The band of the Si-H stretch of SiH bonded to three Ru (one mode per cell) at the reacting site before the step SiH2* → SiH* + H* (earlier: SiH4 dissociates at its bond to H, then the fragment gives H to the face) on adsorbate-free Ru(0001) (cell area 1.0 nm²) was studied in GGA-PBEsol (remark: not checked against measurements; one H had left the Si atom beforehand, which the equation doesn't show), where its out-of-plane IR intensity per cell equals 32 km/mol.
Within ωB97M-V/SMD//B3LYP-D4 with no outer waters, aqueous [Co(CH2N5)(CH3N5)(OH)(H2O)3]⁺ (octahedral, singlet, ligand bound by 2 ring N, protonated at ring N; ligand, in any protonation state: 5-aminotetrazolate) is found to have a highest occupied molecular orbital (HOMO) energy of -8.908 eV, a LUMO energy (may be a diffuse state) of -0.160 eV, a continuum solvation energy of -347.6 kJ/mol and a total dipole moment (COM origin) of 13.20 D.
the reaction Al(iPr-amd)Cl2* → Al(iPr-amd)Cl* + Cl* on Al/Cu-terminated η2-CuAl(001) (axes b < c < a) (iPr-amd: N,N'-diisopropylacetamidinate) was studied in RPBE//rev-vdW-DF2 (remark: the reactant is unbound in this method, so this means little; the top lies below the separated reactants or products), where its transition-state energy relative to the adsorbed reactant equals -0.02 eV.
Within rev-vdW-DF2, a 4-atom Sn cluster on a free monolayer of MoS2, with one top S in 16 missing (unreacted with the surface) (remark: the same calculation in r2SCAN+rVV10 missed its lab check; the program warned about an electronic state; the flat form isn't level) is found to have a heaped or upright minus flat-lying energy difference of 0.25 eV.
Within r²SCAN molecular dynamics, one impact of a neutral 50 eV Ar atom on F/Si(100) at a coverage of 13.5 atoms/nm² (starting from the clean p(2×2) buckled-dimer surface) (polar angle 0°, aim 0.1 Å from highest Si, trajectory clearing an F at 0.8 Å above the top by 1.30 Å and an F at 0.6 Å above the top by 1.50 Å, T$_{slab}$ = 0 K) (remark: one trajectory, not a mean) is found to have a r$_{min}$(projectile–F) over the trajectory of 1.67 Å, a r$_{min}$(projectile–Si) over the trajectory of 1.36 Å, a peak recoil kinetic energy of any single Si atom in the slab of 24.00 eV and a peak recoil kinetic energy of any single F atom in the slab of 6.67 eV.
antipolar orthorhombic (Pbca) ZrO2 with Ca on 3.12% of the cation sites and Nb on 6.25% of the cation sites (stress-free, one quasi-random Zr29Nb2CaO64 cell) was studied in HSE06 on r²SCAN+rVV10 geometries (remark: not checked against measurements), where its E − E_Pca2_1 equals -7.3 meV per formula unit.
Within B3LYP-D4/C-PCM with no outer waters, aqueous [VO(C2HO4)(C2H2O4)(OH)(H2O)2]⁺ (distorted octahedral, singlet, ligand bound by 2 carboxyl O, protonated at carboxyl O ×3; ligand, in any protonation state: oxalate) is found to have a highest ν$_{harm}$ of 3786 cm-1.
Within r2SCAN meta-GGA, an O atom (bonded to 2 Ga and 2 Zn; 3.49 Å from the defect) at an O vacancy with one H 3.1 Å away (charge -1; as H on metal; the missing O was bonded to 3 Ga; the metals nearest to the vacant site are Ga at 1.6 Å, Ga at 2.3 Å, Ga at 2.6 Å, Ga at 3.0 Å and Zn at 3.2 Å) in amorphous In-Ga-Zn oxide (In:Ga:Zn = 1:4:1) (remark: such values missed their lab check; a learned potential made the glass; it may ionize in a larger cell; metals trap two of the electrons, and in HSE06 such forms are almost never as stable as charge +1; includes a lasting rearrangement of the glass) is found to have a ¹⁷O quadrupolar coupling constant C_Q of 2.66 MHz and an electric field gradient asymmetry parameter of 0.42.